With HSE, we obtain for Os on Si's site in β-Si3N4 (P63/m) (charge -1, spin 1/2, about Cs symmetry, nucleus: Os with 5 N at 1.89 to 2.46 Å, part of the defect and with the most spin) (remark: transition-metal guests' couplings missed their lab check; much of the isotropic part may be the PAW potential's error; the PAW potential made test molecules' isotropic parts too large; the orbital term is left out, and may be large; the isotropic part lacks core polarization; in a test radical the isotropic part was over 25% off the all-electron value) a smallest-magnitude principal Os-189 HFCC of 18.1 MHz, an intermediate-magnitude principal value of the ¹⁸⁹Os hyperfine tensor of -153 MHz and a strongest principal component of the osmium-189 hyperfine interaction of -296 MHz.